Computed values

At the WC level, a sheet of TaRe2S5Se shows a calculated VBM–CBM gap of 0.00 eV.

According to PBEsol, Ba1 O6 Sn1 Sr1 Zr1 (F-43m, #216) has a calculated VBM–CBM gap of 4.32 eV.

According to PBE, Ni1 Pt3 Si4 (Pm, #6) (ε_biax = +2.4% in the (001) plane) has a calculated VBM–CBM gap of 0.00 eV.

At the GLLB-SC level, rhombohedral BaTiO3 (P = 6 GPa) shows a calculated VBM–CBM gap of 4.31 eV. Experimentally, BaTiO3 (tetragonal perovskite) at ambient pressure has a band gap of 3.2 eV (approximate value).